Calculated properties

Formula; Space group; System; Method; Remark; Result
La₃Ag₂Zn (1 0 1) surface; P4/mmm; 10.6 Å film; TASK; doubtful; density of electronic states g(E) within roughly 0.2 eV on either side of the Fermi level 0.713 states/eV per atom
Ti₃Rh₂Pd (1 1 0) surface; P4/mmm; 6.1 Å film; PBEsol; -; density of electronic states g(E) within roughly 0.2 eV on either side of the Fermi level 1.130 states/eV per atom
CuZrP₂ (1 0 0) surface; P4/nmm; 8.9 Å film; MS-B86bl; doubtful; density of electronic states g(E) within roughly 0.2 eV on either side of the Fermi level 0.360 states/eV per atom
ordered Mn₂Ga₀.₅Al₂.₅; C2/m; -; r2SCAN; -; "density of electronic states g(E) within roughly 0.2 eV on either side of the Fermi level 0.438 states/eV per atom; electron spin polarization in an energy window around E_F -21.26 %; maximum spin magnetic moment on a single atom 3.112 μ_B"
Sc₂Ni₆B; Fm3̄m; -; PBEsol; -; density of electronic states g(E) within roughly 0.2 eV on either side of the Fermi level 0.703 states/eV per atom
Hf₂FeCu (1 1 0) surface; P4/mmm; 6.6 Å film; r2SCAN; doubtful; density of electronic states g(E) within roughly 0.2 eV on either side of the Fermi level 0.758 states/eV per atom
Nb₃B₂ (1 0 1) surface; P4/mbm; 5.8 Å film; HISS; -; density of electronic states g(E) within roughly 0.2 eV on either side of the Fermi level 0.400 states/eV per atom
Sc₂AgGa₂ (1 0 0) surface; P4/mbm; 10.1 Å film; LDA; -; density of electronic states g(E) within roughly 0.2 eV on either side of the Fermi level 0.979 states/eV per atom
MgLa₃Al (0 0 1) surface; Cmcm; 10.9 Å film; HSE12; -; density of electronic states g(E) within roughly 0.2 eV on either side of the Fermi level 0.655 states/eV per atom
CoCu₂Al₄ (112̄0) surface; R3̄m; 5.5 Å film; r2SCAN; -; "density of electronic states g(E) within roughly 0.2 eV on either side of the Fermi level 0.349 states/eV per atom; maximum spin magnetic moment on a single atom 1.720 μ_B"
ordered Sn₁.₅Ge₂.₅C (1 0 0) surface; Imm2; 7.7 Å film; HSE06; -; density of electronic states g(E) within roughly 0.2 eV on either side of the Fermi level 0.137 states/eV per atom
PdAuIn2; P-3m1; (10-10) surface, 14.5 Å film; r2SCAN+SOC; -; density of electronic states g(E) within roughly 0.2 eV on either side of the Fermi level 0.357 states/eV per atom
Ta5W; Cmmm; (100) surface, 13.8 Å film; HISS; -; density of electronic states g(E) within roughly 0.2 eV on either side of the Fermi level 0.943 states/eV per atom
V₅Pd (1 0 0) surface; C2/m; 13.3 Å film; HSE06; -; density of electronic states g(E) within roughly 0.2 eV on either side of the Fermi level 0.574 states/eV per atom
La₆PAs₅ (0 1 0) surface; C2/m; 19.4 Å film; PBEsol; -; density of electronic states g(E) within roughly 0.2 eV on either side of the Fermi level 0.254 states/eV per atom
Pd₂In (1 1 0) surface; C2/m; 14.7 Å film; r2SCAN; -; density of electronic states g(E) within roughly 0.2 eV on either side of the Fermi level 0.329 states/eV per atom
ScNiC₂ (1 0 0) surface; P4/nmm; 10.0 Å film; LDA; -; density of electronic states g(E) within roughly 0.2 eV on either side of the Fermi level 0.479 states/eV per atom
Al₂C (112̄0) surface; P3̄m1; 4.6 Å film; LDA; -; density of electronic states g(E) within roughly 0.2 eV on either side of the Fermi level 0.429 states/eV per atom
RhSn₂; Fm3̄m; -; HSE06; -; "density of electronic states g(E) within roughly 0.2 eV on either side of the Fermi level 0.314 states/eV per atom; average Fermi velocity 10.25 10⁵ m/s"
MgCu₂Zn₄; R3̄m; -; BEEF-vdW; -; density of electronic states g(E) within roughly 0.2 eV on either side of the Fermi level 0.193 states/eV per atom
PtAgBi₆; R3̄; -; MGGAC; -; density of electronic states g(E) within roughly 0.2 eV on either side of the Fermi level 0.436 states/eV per atom
Ti3Ru; Immm; (010) surface, 8.9 Å film; rMS-RPBEl; -; density of electronic states g(E) within roughly 0.2 eV on either side of the Fermi level 1.128 states/eV per atom
Ba₃MgAg₂ (1 1 0) surface; P4/mmm; 8.6 Å film; r2SCAN; doubtful; density of electronic states g(E) within roughly 0.2 eV on either side of the Fermi level 1.078 states/eV per atom
Hf₂CrIn; P4/mmm; -; TASK; -; "density of electronic states g(E) within roughly 0.2 eV on either side of the Fermi level 0.584 states/eV per atom; average Fermi velocity 3.570 10⁵ m/s"